Simulation summary

RhCoZnAl (F-43m), (110) surface, 8.2 Å film / DFT-r2SCAN / density of states within about 0.2 eV of the Fermi level 0.411 states/eV per atom / largest spin moment on one atom 1.658 μB